crystal  symmetry  case  theory  result  experimental value
rocksalt ZrN(0 0 1) surface  -  d_slab = 9.1 Å  HSE06 hybrid DFT  theoretical band gap 0.00 eV  bulk ZrN (NaCl type, Fm-3m): band gap = 0 eV (a metal, no gap)
zincblende BP  -  -  MGGAC  median energy of optical excitations 6.952 eV  -
Sc4Rh2CoZn  No. 166  Ir at the Rh position (IrRh), on 1 of 8 sublattice sites  HSE12s  N(E) within ~0.4 eV of E_F 0.407 states/eV per atom  -
TeAsCl  No. 156  -  HISS  conduction-band effective mass 0.21 m_e  -